Calculated properties

crystal	symmetry	theory	remark	enthalpy of mixing ΔH_mix from the C2/m end members ScO2 and ScS2 [meV/atom]
Sc4S3O5	Cm	PBEsol	doubtful: the cell and its end members may not have kept one structure	26.82
ScSO	Cm	MS0	doubtful: the cell and its end members may not have kept one structure	104.3